r2SCAN+rVV10 gives layered hexagonal phase of GaN containing calcium at 16.7% and titanium at 16.7% of the cation sites, constrained to stay flat (film constrained in plane to the (0001) net of the wurtzite phase, equibiaxial strain 0%, alloy modeled by one Ga32Ca8Ti8N48 SQS) (remark: not checked against measurements) an energy relative to the wz film of 380.0 meV per formula unit.

r2SCAN meta-GGA gives layered hexagonal (held flat) ZnO with Ca on 8.33% of the cation sites (clamped to the wurtzite phase's (0001) plane at -1% biaxial strain, one quasi-random Zn44Ca4O48 cell) (remark: not checked against measurements) an energy relative to the wz film of 265.7 meV per formula unit.

DFT-LDA predicts that layered hexagonal phase of GaN containing magnesium at 16.7% and titanium at 16.7% of the cation sites, constrained to stay flat (film constrained in plane to the (0001) net of the wurtzite phase, equibiaxial strain -2%, alloy modeled by one Ga32Mg8Ti8N48 SQS) (remark: not checked against measurements) has an energy relative to the wz film of 490.4 meV per formula unit.

r2SCAN+rVV10 predicts that layered hexagonal phase of GaN containing magnesium at 16.7% and hafnium at 16.7% of the cation sites, constrained to stay flat (film constrained in plane to the (0001) net of the wurtzite phase, equibiaxial strain +2%, alloy modeled by one Ga32Mg8Hf8N48 SQS) (remark: not checked against measurements) has an energy relative to the wz film of 244.9 meV per formula unit.